DFT results

HSE06 on r2SCAN+rVV10 geometries gives zinc blende Zn₀.₆₇Mg₀.₃₃O doped with In on 8.33% of cation sites, charge-compensated by cation vacancies on 4.17% of cation sites (stress-free, one quasi-random Zn26Mg16In4O48 cell) (remark: this method missed its lab check) a calculated energy gap (counting any defect levels) of 2.49 eV.
DFT-HSE06 gives tetragonal (P42/nmc) ZrO2 with Ba on 6.25% of the cation sites and Nb on 12.5% of the cation sites (stress-free, one quasi-random Zr26Nb4Ba2O64 cell) (remark: not checked against measurements; the tetragonal cell is distorted, and is tetragonal only on average) a calculated energy gap (counting any defect levels) of 4.73 eV.
HSE06 on r2SCAN+rVV10 geometries gives vacancy-compensated Sr-doped Pca2₁ Hf₀.₇₅Zr₀.₂₅O₂, Sr on 6.25% of cation sites and vacancies on 3.12% of O sites (stress-free, one quasi-random Hf23Zr7Sr2O62 cell, uniform polarization reversal with oxygen crossing the cation planes, through Pbcm) a calculated energy gap (at the transition state) of 5.00 eV.
DFT-r2SCAN gives vacancy-compensated Gd-doped Pca2₁ HfO₂, Gd on 12.5% of cation sites and vacancies on 3.12% of O sites (clamped to the polar phase's (001) plane at +2% biaxial strain, in its own lowest orientation, one quasi-random Hf28Gd4O62 cell) (remark: not checked against measurements; 4f levels left out) a calculated energy gap (counting any defect levels) of 4.33 eV.
r2SCAN+rVV10 predicts that antipolar orthorhombic Pbca Hf₀.₅Zr₀.₅O₂ with an uncompensated oxygen-vacancy concentration of 1.56% of O sites (clamped to the polar phase's (111) plane at -2% biaxial strain, in its own lowest orientation, one quasi-random Hf16Zr16O63 cell) (remark: not checked against measurements) has a calculated energy gap (counting any defect levels) of 1.78 eV.
HSE06 on r2SCAN+rVV10 geometries predicts that Ruddlesden-Popper Sr5Ti4O13 with 2 K for Sr and 2 Ta for Ti in 2 formula units (lowest arrangement found, stress-free, space group C2) (remark: not checked against measurements) has a calculated energy gap of 3.56 eV.
HSE06 on r2SCAN+rVV10 geometries predicts that ZrO₂:S in the polar Pca21 orthorhombic phase, 6.25% anion-site substitution (stress-free, Zr32O60S4 cell) (remark: not checked against measurements) has a calculated energy gap (counting any defect levels) of 3.53 eV.
DFT-PBEsol predicts that La/V co-doped orthorhombic Pbcn HfO₂ with 3.12% La and 3.12% V on the cation sites (stress-free, one quasi-random Hf30LaVO64 cell) (remark: not checked against measurements) has a calculated energy gap (counting any defect levels) of 2.22 eV.
r2SCAN+rVV10 predicts that a parallel bilayer of CdI2-type ZnCl2 in AbC BcA stacking (sites lettered from the bottom, anions in capitals) (remark: not checked against measurements) has a calculated energy gap of 5.13 eV.
HSE06 on r2SCAN+rVV10 geometries predicts that polar orthorhombic (Pca21) Hf0.75Zr0.25O2 with Si on 6.25% of the cation sites (stress-free, one quasi-random Hf23Zr7Si2O64 cell, uniform polarization reversal through the tetragonal structure) (remark: the tetragonal structure is distorted) has a calculated energy gap (at the transition state) of 5.99 eV.
DFT-HSE06 gives P21/c ZrO₂ with 6.25% of the cations replaced by Ba and 12.5% by Ta (stress-free, one quasi-random Zr26Ta4Ba2O64 cell) (remark: not checked against measurements; the monoclinic phase is strongly distorted) a calculated energy gap (counting any defect levels) of 4.99 eV.
HSE06 on r2SCAN+rVV10 geometries gives layered hexagonal phase of AlN containing magnesium at 16.7% and titanium at 16.7% of the cation sites, constrained to stay flat (clamped to the wurtzite phase's (0001) plane at -2% biaxial strain, one quasi-random Al32Mg8Ti8N48 cell) (remark: this method missed its lab check) a calculated energy gap (counting any defect levels) of 1.52 eV.